ZnPtBaGe2 (I-4m2) | r²SCAN | density 8.384 g/cm³ | mean distance to the nearest neighbour 2.738 Å | lattice constant a 4.409 Å | lattice constant c 11.06 Å | mean distance from the Zn site to its 4 nearest neighbours 2.561 Å